crystal	symmetry	method	result
Er3Cu4Sn4	Immm	DFT-r2SCAN	shortest Cu–Cu bond length 2.59 Å; shortest Cu–Sn bond length 2.60 Å; shortest Er–Sn bond length 3.01 Å
Sn2Se3	Pnma	r2SCAN+rVV10 shifted to the HSE06 gap	refractive index n along [100] at λ = 589 nm 3.92; index of refraction along b at a wavelength of 589 nm 3.77; n_c(589 nm) 3.89